DFT results

Compound; Space group; System; measured; Theory; Remark; Resistivity from phonons at 300 K (in the basal plane) [μΩ cm]; Resistivity from phonons at 300 K (along c) [μΩ cm]; Electron-phonon coupling constant λ; Electrons' mean free path at 300 K [nm]
TiV2Ga4; I4/mmm; -; -; DFT (r2SCAN); doubtful; 42.65; 36.10; 0.158; 9.169
WRuAl2; I4/mmm; cell parameters taken from WRuNi2; -; DFT (PBEsol); -; 12.18; 11.73; 0.593; 6.040
TiCu2Al; P4/mmm; -; -; DFT (r2SCAN); -; 41.86; 17.36; 0.505; 3.618
NbVN2; P-6; -; -; DFT (PBEsol); doubtful; 29.27; 39.57; 0.095; 19.39
ZrWN; P31m; cell parameters taken from TiWN; -; DFT (PBEsol); -; 24.18; 16.71; 0.305; 7.903
LaMgPd2Zn; I-4m2; cell parameters taken from SrMgPd2Zn; -; DFT (r2SCAN); -; 17.41; 23.80; 0.416; 7.281
Zr2O; P-31m; -; -; DFT (r2SCAN); -; 69.28; 26.79; 0.236; 6.541
Al2ScSn; P4/mmm; cell parameters taken from Mg2ScSn; -; DFT (PBEsol); -; 21.53; 18.46; 0.670; 5.766
Rh3IrAl4; P4/mmm; -; -; DFT (r2SCAN); -; 4.686; 5.199; 0.116; 63.41
MgLaPt; P4/nmm; -; -; DFT (r2SCAN); -; 26.23; 71.06; 0.491; 4.965
La2Ni3Ge; P-6m2; -; -; DFT (r2SCAN); -; 31.70; 75.82; 0.280; 5.767
CaZnAl6; P4/mmm; -; -; DFT (r2SCAN); -; 23.93; 37.63; 0.416; 8.774
TiZrSnC; P63mc; on the lattice of ScZrSnC; -; DFT (PBEsol); -; 17.50; 56.77; 0.369; 6.512
Zr2GaN; P63/mmc; on the lattice of Ti2GaN; -; DFT (r2SCAN); -; 20.27; 20.11; 0.343; 8.889
MgAgZn; I4mm; on the lattice of MgRhZn; -; DFT (r2SCAN); -; 3.927; 5.629; 0.220; 24.00
Cu2Ge; P-62m; -; -; DFT (r2SCAN); -; 17.15; 15.58; 0.494; 8.289
TiZn3; P4/mmm; -; -; DFT (r2SCAN); -; 11.65; 14.98; 0.319; 8.559
AlB2-type BaGa2; P6/mmm; -; -; DFT (PBEsol); -; 94.94; 219.7; 0.683; 2.743
MgTiCu2Ga2; P-3m1; cell parameters taken from MgScCu2Ga2; -; DFT (PBEsol); -; 14.71; 14.67; 0.240; 10.05
Ti2AlN; P63/mmc; -; resistivity 25 μΩ cm (300 K, residual resistivity ratio 8.6), resistivity 34.3 μΩ cm (211 MAX phase, 300 K, sample b, residual resistivity ratio 2.8); DFT (PBEsol); -; 16.40; 22.28; 0.262; 8.586
Zr2CAs; R3m; cell parameters taken from Ti2CAs; -; DFT (r2SCAN); -; 30.30; 24.24; 0.679; 3.877
TaVSi2As2; P4mm; -; -; DFT (r2SCAN); doubtful; 50.02; 48.33; 0.174; 10.21
Ag3Cu; P63/mmc; -; -; DFT (PBEsol); -; 3.108; 2.436; 0.195; 31.23
TiBC; P63/mmc; on the lattice of ScBC; -; DFT (r2SCAN); doubtful; 55.13; 54.15; 1.960; 1.408
Pd3Ge; I4/mcm; -; -; DFT (PBEsol); doubtful; 24.01; 33.76; 0.115; 22.55
ZrZnAl2; P4/mmm; -; -; DFT (r2SCAN); -; 6.876; 5.870; 0.178; 23.89
TaMoRu4Rh2; P4/mmm; -; -; DFT (r2SCAN); -; 15.56; 15.09; 0.557; 6.393
Ti4Rh; R-3m; -; -; DFT (r2SCAN); -; 56.94; 72.85; 0.870; 2.409
CuRh2Pt; I4/mmm; cell parameters taken from IrRh2Pt; -; DFT (PBEsol); -; 11.94; 30.44; 0.248; 7.988
ScLa2Y; I-4m2; -; -; DFT (PBEsol); doubtful; 143.9; 173.0; 2.056; 0.839
Ta5W3; P4/mmm; -; -; DFT (PBEsol); -; 8.080; 13.87; 0.498; 8.094
PdZn5; P-62m; -; -; DFT (r2SCAN); -; 7.296; 5.578; 0.354; 14.13